Compound & Space group & Method & Magnetic moment per atom [μ_B/atom] \\
\hline
CaBeF4 & P6422 & DFT (PBE) & 0.00 \\